DFT results

| compound | symmetry | system | theory | defect formation energy E_f (EF at midgap, most favorable chemical potentials) [eV] |
|---|---|---|---|---|
| orthorhombic CdBeTe₂ | Pna2₁ | In on the Cd site | the study of a defect (r²SCAN+rVV10, against HSE06's band edges) | 0.72 |
| skutterudite CoAs3 | Im-3 | interstitial H | the study of a defect (r²SCAN, against HSE06's band edges) | 1.26 |